First-principles data

With r2SCAN+rVV10, we obtain for the reaction Hf(NEtMe)4 → C12H31HfN4* + H* (by C-H scission; Hf(NEtMe)4 = tetrakis(ethylmethylamido)hafnium) at a full inhibitor layer of trimethoxy(propyl)silane (bound by Si(nPr)(OMe)3 → SiC6H15O3* + ½ H2; 1.9 per nm²), less one molecule per cell, on Ru (0001), bare (supercell area of 1.57 nm²) a transition-state C–H distance (reacting atoms) of 1.58 angstrom, a transition-state H–Ru distance (reacting atoms) of 1.62 angstrom and a transition-state C–Ru distance (reacting atoms) of 2.30 angstrom.